[LDA on r2SCAN+rVV10 geometries] unsupported 5-cation-layer (111) slab cleaved from ferroelectric o-ZrO2 (Pca21), polar axis c, with 1 × (O²⁻ added on the positive face and O²⁻ taken off on the negative face) per 46 Å² cell (remark: not checked against measurements; includes the effect of the field from its faces' net charge): slab energy in excess of the bulk crystal divided by the total area of both surfaces = 1.496 J m-2, energy with respect to the bulk monoclinic (P21/c) phase = 467.2 meV per cation, E(film with charges on its faces) − E(bare film), per charge pair = -0.219 eV
[one-shot HSE06 on r2SCAN+rVV10 orbitals and geometries] unsupported 6-cation-layer (001) slab cleaved from ferroelectric o-Hf0.5Zr0.5O2 (Pca21), polar axis c, Hf and Zr in alternate planes, with 2 × (O replaced by NH) on each face per 26 Å² cell, faces named by its polarization as cut (remark: not checked against measurements; the film left that phase as it relaxed, and what it became depends on the search): surface excess energy per unit area, averaged over the top and bottom surfaces and referenced to the crystal and free NH3 and H2O at 0 K = 2.511 J m-2, relative energy ΔE with the bulk m-phase (P21/c) and isolated NH3 and H2O at 0 K as reference states = 757.4 meV per cation
[r2SCAN+rVV10] free-standing (100) slab of tetragonal (P42/nmc) HfO2 with 8 cation layers, indexed on a 3.6 × 3.6 × 5.2 Å cell, at -3% biaxial strain, bare (remark: not checked against measurements; the film left that phase as it relaxed, and what it became depends on the search): (E_slab − N·E_bulk)/(2A), with E_bulk at the same strain as the slab = 1.527 J m-2, energy with respect to strain-free monoclinic bulk (P21/c) = 606.5 meV per cation, magnitude of the vacuum-level offset between the two faces = 0.00 eV